Calculated properties

## glassy InGaZnO$_4$, O atom (bonded to 1 In, 1 Ga and 1 Zn; 2.43 Å from the defect) at interstitial H (charge -1; as H on metal; nearest metals Ga at 1.6 Å, Zn at 1.8 Å, Ga at 2.9 Å, In at 3.0 Å and Ga at 3.2 Å)
r2SCAN meta-GGA results
remark: such values missed their lab check; a learned potential made the glass; usually not the lowest form at this charge
¹⁷O quadrupole coupling constant (C_Q): 5.38 MHz
asymmetry η$_Q$ of the quadrupole coupling tensor: 0.38